Calculated properties

Ti diffusion along the Σ11 (113)[1-10] symmetric tilt grain boundary in fcc Rh by DFT-r2SCAN (remark: this method missed its lab check) => energy change on segregation from the lowest-energy site in bulk Rh (negative if energetically favourable) -0.05 eV